Computed values

MoCp(CO)2(NO) adsorbed on Mo(321)
functional: rev-vdW-DF2
ΔZPE of adsorption: -0.11 eV
net QTAIM charge on the adsorbate: -3.33 e
adsorbate-induced work function change, one adsorbate per 1.67 nm²: -0.42 eV
highest harmonic wavenumber of the adsorbate: 3159 1/cm